{"compound": "Hf(NH)F3* → HfF3* + NH* on Hf/N-terminated HfN(100)", "method": "harmonic transition-state theory on rev-vdW-DF2", "remark": "this method missed its lab check on barriers", "log10 of the forward rate constant in s⁻¹ at 200 °C": -11.3, "log10 of the forward rate constant in s⁻¹ at 300 °C": -6.9, "log10 of the forward rate constant in s⁻¹ at 400 °C": -3.8, "log10 of the reverse reaction rate per site in s⁻¹ at unit coverages and 300 °C": 8.7}
{"compound": "Al3Ti", "space_group": "I4/mmm, #139", "system": "cadmium diffusing by the vacancy mechanism, on Al's site, paired with a vacancy of Al", "method": "DFT (r2SCAN)", "remark": "not checked against measurements; an upper bound; activation energies built on it missed their lab check", "migration barrier within the (001) plane [eV]": 1.08, "Em (3D), upper bound [eV]": 1.61, "highest transition-state energy among the impurity hops, referenced to the ground-state impurity–vacancy complex [eV]": 0.91}
{"compound": "carbon on the oxygen site with added hydrogen near the interface of a-HfO2 on a-InGaZnO4", "system": "3.1 Å into the amorphous InGaZnO4 from interface 1", "method": "hybrid DFT (HSE06)", "remark": "one site in one model; the passivant doesn't stay bonded at the defect; its depth differs with its charge", "net spin magnetic moment in charge state +4 [Bohr magnetons]": 1, "largest Hirshfeld-projected spin on any one atom, an In atom, charge state +4 [Bohr magnetons]": 0.42}
{"compound": "(CH3)2NNH2 adsorbed on Rh(111) precovered with 1.3 hfac per nm²", "system": "1.57 nm² cell, hfac: hexafluoroacetylacetonate", "method": "optB88-vdW//rev-vdW-DF2", "remark": "the same calculation in rev-vdW-DF2 missed its lab check on clean surfaces", "Ead (negative = bound) [eV]": -2.30}
{"compound": "[Sn(C2H6O7P2)(OH)(H2O)]⁻ = [Sn(C2H4O7P2)(H2O)2]²⁻ + H⁺ (aqueous)", "system": "ligand, in any protonation state: 1-hydroxyethane-1,1-diphosphonate", "method": "PBE0-D3(BJ)/SMD//B3LYP-D4 with 12 explicit outer waters", "remark": "the same calculation in ωB97M-V/SMD missed its lab check; the method's mean absolute error on like measurements is 2.2 log units", "−log Ka at 25 °C": -1.4}
{"compound": "NbSi2", "space_group": "P6_222, #180", "system": "free-standing 1.01 nm diameter [0001] nanowire, 36 atoms per repeat, as Nb12Si24, 300 K, current along the wire", "method": "PBEsol + non-self-consistent spin-orbit coupling on rescaled r2SCAN geometries", "remark": "not checked against measurements; partly reconstructed from the ideal cut; functionals differ widely on its moments; its moments gain little, and may vanish with more k-points", "ballistic Landauer conductance [G₀]": 3.44, "Sharvin conductance per unit area [×10¹⁵ S/m²]": 0.336, "ballistic conductance per unit area relative to bulk": 0.959, "(σ/τ)/(σ/τ)_bulk at equal constant τ": 0.308}
{"compound": "(001) facet of SnF4", "system": "top Sn atom (originally bonded to 6 F) carrying 4 OH (the surface has 4 F fewer), 1.65 nm² cell", "method": "r2SCAN+rVV10", "remark": "a state is an ion pair, not a neutral adsorbed molecule", "Bader charge of the Sn atom [e]": 2.74, "combined Bader charge of the ligands [e]": -2.48, "Sn atom outward displacement [Å]": 0.22, "number of unbroken bonds between the Sn atom and the surface": 0}
{"compound": "Mo2C", "space_group": "Pbcn, #60", "system": "Cl trapped at a vacancy of Mo", "method": "RPBE on rescaled r2SCAN geometries", "remark": "not checked against measurements; the lowest interstitial has a host atom off its site, which may take a high barrier to reach; in the undisturbed crystal it would dissolve less, bind to vacancies more strongly and perhaps move faster", "log10 of the vacancy-to-host-atom ratio at which half of the chlorine is trapped at 100 °C": -53.0, "log10 of the vacancy-to-host-atom ratio at which half of the chlorine is trapped at 400 °C": -29.5, "log10 of the vacancy-to-host-atom ratio at which half of the chlorine is trapped at 800 °C": -18.6}
{"compound": "amorphous SiBCN (hydrogen content 8 at.%, cell composition Si28B24N54C8H10)", "system": "reaction B-N + HBr → B-Br + H-N of one molecule with one B-N bond, at one 1.44 Å bond picked as typical, with the attacked B bonded to 2 N and 1 C, and the leaving N to 2 B and 1 Si at angles of 98° and 129° to the bond", "method": "r2SCAN+rVV10", "remark": "the glass is a bond-switching model; this glass's gap and easiest reactions may be those of defects; the attacked bond doesn't fully break", "ZPE correction to the barrier measured from the separated reactants (free gas and empty glass) [eV]": 0.01, "ZPVE contribution to the reaction energy ΔEr (w.r.t. the gas-phase reactant and guest-free glass) [eV]": 0.20}
{"compound": "HfB2", "space_group": "P6/mmm", "system": "added Zn atom, having taken the site of one B, which it pushed off", "method": "DFT (r2SCAN)", "μ(Zn) [Bohr magnetons]": 0, "trace of the relaxation volume tensor [Å^3]": 22.8, "nearest Zn–B separation [Å]": 2.00}
{"compound": "wurtzite GaN", "space_group": "P63mc", "system": "Ca on Ga's site next to interstitial Li, charge +1, spin 1/2, about Cs symmetry, nucleus: Li with 3 N at 1.95 to 2.01 Å, 5 Ga at 2.34 to 2.47 Å and 1 Ca at 2.47 Å, part of the defect, 4.57 Å from the atom with the most spin", "method": "hybrid DFT (HSE06)", "A(⁷Li) principal value (smallest in magnitude) [MHz]": 0.14, "A(⁷Li) principal value (middle in magnitude) [MHz]": -0.86, "largest-magnitude principal value of the ⁷Li hyperfine tensor [MHz]": -0.88}
{"compound": "a 4-layer stack of GaS in AbbA CaaC AccA CaaC stacking", "system": "sites lettered from the bottom, anions in capitals", "method": "rev-vdW-DF2", "remark": "not checked against measurements; this method probably binds layers somewhat too strongly", "interlayer binding energy Eb per interface [meV Å⁻²]": 15.82}
{"compound": "zinc-blende InP", "space_group": "F-43m", "system": "Ta on In's site, in its lowest form at each charge", "method": "DFT (r2SCAN)", "lowest principal value of the elastic dipole tensor for q = +1, EF = E_VBM (positive = expansive) [eV]": -2.1, "intermediate principal value of the elastic dipole tensor (positive = expansive) for charge state +1, Fermi level at the VBM [eV]": -0.9, "maximum principal elastic dipole, charge +1, EF − E_VBM = 0 (positive for expansion) [eV]": -0.9}
{"compound": "amorphous In-Zn mixed oxide with a molar In-to-Zn ratio of 1:3", "system": "Zn atom (bonded to 4 O; 3.33 Å from the defect) at interstitial H (charge -1; as a hydroxyl; nearest metals Zn at 2.5 Å, In at 2.5 Å, Zn at 2.6 Å, In at 2.7 Å and Zn at 2.7 Å)", "method": "DFT (r2SCAN)", "remark": "not checked against measurements; a learned potential made the glass; it may ionize in a larger cell; metals trap two of the electrons, and in HSE06 such forms are almost never as stable as charge +1; without the cell's charged background, about 0.2 eV higher per unit of positive charge; with the core hole its sign may differ", "initial-state ΔBE(Zn 1s) vs. the Zn mean in the defect-free film [eV]": -0.12, "initial-state Zn 1s core-level binding energy shift relative to the same atom in the defect-free structure [eV]": -0.06}
{"compound": "β-Ga2O3", "space_group": "C2/m", "system": "Sn on Ga's site next to interstitial O, charge 0, spin 1/2, on the Ga site with 6 O at a mean 2.00 Å, about C1 symmetry, nucleus: Ga with 5 O at 1.86 to 2.01 Å, 2.01 Å from the atom with the most spin", "method": "PBEsol on HSE06 geometries", "remark": "this charge is never the stable one", "nuclear quadrupole coupling constant (NQCC) of gallium-69 [MHz]": 19.3, "net spin within the atom's Voronoi cell [electrons]": -0.007}
{"compound": "amorphous In-Ga mixed oxide with a molar In-to-Ga ratio of 3:1", "system": "In atom (neighbours O at 2.07, 2.11, 2.15, 2.18, 2.26 and 2.40 Å; nearest metal In at 3.16 Å; 3.19 Å from the defect) at interstitial H (charge +1; as a hydroxyl; nearest metals In at 2.5 Å, In at 2.7 Å, In at 2.9 Å, In at 3.2 Å and In at 3.3 Å)", "method": "DFT (r2SCAN)", "remark": "not checked against measurements; a learned potential made the glass; without the cell's charged background, about 0.2 eV higher per unit of positive charge; with the core hole its sign may differ", "initial-state ΔBE(In 1s) vs. the In mean in the defect-free film [eV]": 0.03, "initial-state In 1s core-level binding energy shift relative to the same atom in the defect-free structure [eV]": 0.36}
{"compound": "Al", "space_group": "Fm-3m, #225", "system": "kink in the step along [011] on the (100) surface, unreconstructed, from the vicinal (29 -5 3) surface with kinks 11.4 Å apart and terraces 10.3 Å wide", "method": "DFT (PBEsol)", "remark": "the same calculation in r2SCAN+rVV10 missed its lab check; not converged with the slab's thickness or the k-mesh", "E_kink [meV]": 140, "estimated mean separation of thermally excited kinks (25 °C, independent-kink approximation) [nm]": 33, "estimated mean separation of thermally excited kinks (200 °C, independent-kink approximation) [nm]": 4.7, "estimated mean separation of thermally excited kinks (400 °C, independent-kink approximation) [nm]": 1.9}
{"compound": "reaction Ir(C2H4)2(acac)* + H* → Ir(C2H4)2* + Hacac* on Ir(100)", "system": "Hacac: acetylacetone (enol), acac: acetylacetonate", "method": "harmonic transition-state theory on r2SCAN+rVV10//rev-vdW-DF2", "remark": "the same calculation in rev-vdW-DF2 missed its lab check on barriers; a bond is so stretched that an adsorbate may be little more than its pieces; the saddle is only one stage's, and another may be higher; DFT didn't follow the whole path; an earlier saddle may be higher", "log10 of the reverse reaction rate per site in s⁻¹ at unit coverages and 300 °C": -4.8}
{"compound": "Sn in place of one Ti atom 5.1 Å below the Si/Ti-terminated TiSi(210) surface", "system": "axes b < c < a", "method": "BEEF-vdW on rescaled rev-vdW-DF2 geometries", "remark": "the same calculation in rev-vdW-DF2 missed its lab check on pure metals", "Sn-for-Ti substitution energy vs. α-Sn(s) and Ti(s) [eV]": 4.66}
{"compound": "beta-SiC", "system": "carbon self-interstitial, 3C polytype, charge 0, D2d symmetry, local vibrational mode: the highest of 2, mainly a stretch of C-C", "method": "DFT (r2SCAN)", "remark": "the ground state's spin is unsure", "KE(defect C)/KE(mode)": 0.50, "fraction of the mode's kinetic energy on one C atom 1.38 Å from the defect C atom": 0.50, "tilt of the defect C atom's oscillation direction away from ⟨100⟩ [degrees]": 2}
{"compound": "amorphous Ga-Zn mixed oxide with a molar Ga-to-Zn ratio of 1:1", "system": "Ga atom (neighbours O at 1.86, 1.88 and 1.89 Å; H at 1.56 Å; nearest metal Ga at 3.03 Å; 1.56 Å from the defect) at an O vacancy holding one H (charge -1; as H on metal; the missing O was bonded to 2 Ga and 1 Zn; nearest metals Ga at 1.7 Å, Ga at 2.0 Å, Zn at 2.2 Å, Ga at 3.6 Å and Ga at 3.6 Å)", "method": "HSE06 on r2SCAN geometries", "remark": "such values missed their lab check; a learned potential made the glass; metals trap two of the electrons", "⁷¹Ga quadrupole coupling C_Q (eQV_zz/h) [MHz]": -17.0, "EFG asymmetry parameter η": 0.68}
{"compound": "zinc-blende BP", "space_group": "F-43m, #216", "system": "substitutional niobium impurity at the boron site", "method": "r2SCAN with HSE06 band edges", "max. stable charge state q [e]": 2, "q_min (lowest stable charge state) [e]": 0.00}
{"compound": "gas-phase dissociative electron attachment e⁻ + Htriaz → (CH3)2CHNHNNC(CH3)2 + H⁻", "system": "parent molecule: 1,3-diisopropyltriazene", "method": "CCSD(T)//ωB97X-D3(BJ)", "remark": "not checked against measurements", "0 K thermochemical threshold energy [eV]": 2.62}
{"compound": "Si(100)-2×1 with the dangling bond of every dimer atom saturated by one H", "system": "etch step (*Si)2(*SiH)SiH + H2O2(g) → (*Si)(*SiH)SiH(OH) + *Si(OH) (H2O2 breaking the Si-Si back bond; biaxially strained by +2%), 1.23 nm² cell", "method": "HSE06-D3(BJ)//r2SCAN+rVV10", "remark": "its k-points omit Γ, so the gap may be too wide", "calculated initial thin-slab band gap including surface states [eV]": 2.08, "slab HOMO energy vs. vacuum before the reaction step [eV]": -5.67, "energy of the lowest unoccupied state of the initial slab, referenced to vacuum [eV]": -3.59, "calculated thin-slab E_gap incl. surface states after reaction and desorption of any volatile product [eV]": 2.24, "vacuum-referenced energy of the slab's highest occupied state after reaction and desorption of any volatile product [eV]": -5.47, "lowest unoccupied energy level of the slab relative to vacuum after the reaction step and removal of any gaseous product [eV]": -3.23}
{"compound": "Al8SbAs7", "space_group": "F-43m", "system": "Mo on Al's site, an ordered alloy, on the 16e site with 3 As + 1 Sb neighbours at a mean 2.49 Å", "method": "r2SCAN with HSE06 band edges", "remark": "a further charge may be stable", "max. stable charge state q [e]": 1, "q_min (lowest stable charge state) [e]": 0.00}
{"compound": "the aqueous equilibrium [Au(C3H4N2)(H2O)3]³⁺ ⇌ [Au(C3H4N2)(OH)(H2O)2]²⁺ + H⁺", "system": "ligand, in any protonation state: imidazole", "method": "LC-ωPBE-D3(BJ)/SMD//B3LYP-D4 with no outer waters and a literature proton hydration energy", "remark": "the same calculation in ωB97M-V/SMD missed its lab check; the method's mean absolute error on like measurements is 4.1 log units", "−log Ka at 25 °C": -14.0}
{"compound": "decomposition of adsorbed SiBrCl2 to adsorbed SiCl2 and adsorbed Br on silicon-terminated HfSi(210) (indexed with b < c < a)", "method": "harmonic transition-state theory on r2SCAN+rVV10//rev-vdW-DF2", "remark": "the same calculation in rev-vdW-DF2 missed its lab check on barriers", "log10 of the forward rate constant in s⁻¹ at 200 °C": 11.8, "log10 of the forward rate constant in s⁻¹ at 300 °C": 11.9, "log10 of the forward rate constant in s⁻¹ at 400 °C": 12.0, "log10 of the reverse reaction rate per site in s⁻¹ at unit coverages and 300 °C": 9.3}
{"compound": "glassy ZrO2", "system": "reaction Zr-O + CH3OH → Zr-OCH3 + H-O of one molecule with one Zr-O bond, at one 2.38 Å bond picked as typical, with the attacked Zr bonded to 6 O, and the leaving O to 4 Zr at angles of 86°, 92° and 92° to the bond, before the molecule comes", "method": "r2SCAN+rVV10", "remark": "a learned potential made the glass", "QTAIM charge of the attacked Zr center [e]": 2.60, "Bader charge of the leaving oxygen [e]": -1.36}
{"compound": "cubic diamond (C)", "system": "osmium substitutional, charge +1, spin 1/2, about D2d symmetry, nucleus: C with 4 C at 1.54 to 1.56 Å, 2.97 Å from the atom with the most spin, mean of 4 alike", "method": "PBEsol on HSE06 geometries", "remark": "not a gapped ground state in this method", "A_iso(¹³C) [MHz]": -0.57, "¹³C anisotropic hyperfine parameter b (A∥ = a + 2b) [MHz]": 0.62, "net spin within the atom's Voronoi cell [electrons]": 0.002}
{"compound": "cubic Y2O3", "space_group": "Ia-3", "system": "Mn on Y's site, on the Y site with 6 O neighbours at a mean 2.28 Å, net spin 4 μB at charge 0 and 5 μB at charge -1", "method": "DD-r2SCAN", "remark": "the host also self-traps holes; such values missed their lab check", "FWHM at 0 K of the luminescence from hole capture by a centre of charge -1 [eV]": 0.53}
{"compound": "Al(N(CH3)2)3 adsorbed on Al-terminated θ-CuAl2(001) precovered with 15.9 Al per nm²", "system": "1.83 nm² cell", "method": "rev-vdW-DF2", "remark": "an adsorbed state may be short-lived", "shortest bond from adsorbate Al to surface Al [Å]": 2.57, "d(N_ads–Al_surf), shortest [Å]": 1.98, "d_max(Al-N) within the adsorbate [Å]": 2.02, "d_max(C-N) within the adsorbate [Å]": 1.49}
{"compound": "WS2", "system": "recoiling S atom, 2H polytype, bonded to 3 W, 150-atom cell at 0 K, at r2SCAN+rVV10's lattice, kicked along [-0.11 -0.89 1 -0.55], 104° from pointing at a bonded neighbour, on a line that passes 1.1 Å from the S atom 4.7 Å ahead, one trajectory after a recoil of 15.7 eV", "method": "PBEsol on r2SCAN geometries", "remark": "not checked against measurements", "maximum potential energy along the trajectory relative to the perfect crystal [eV]": 11.54}